DFT results

formula; space group; system; method; volume [Å³ per atom]
SnPbZrTiO₆; Imm2, #44; (001)-plane biaxial strain: +1.2%; PBEsol; 13.4